Simulation summary

At the r2SCAN+rVV10 level, a neutral missing rhenium atom in cubic Cs₃Re₃S₄I₄ (space group Fm3̄m) (Re-rich) shows a formation enthalpy of 4.3 eV.

According to DFT (r2SCAN), a neutral Ge vacancy in Ag2CdGeS4 (space group Pmn21) (Ge-rich) has a formation enthalpy of 4.3 eV.

According to DFT (r2SCAN), a neutral missing zirconium atom in cubic ZrCu₄Ag (space group F4̄3m) (Zr-rich) has a formation enthalpy of 2.8 eV.

At the r2SCAN+U level, a neutral missing magnesium atom in rhombohedral La₂MgMnO₆ (space group R3̄) (Mg-rich) shows a formation enthalpy of 8.9 eV.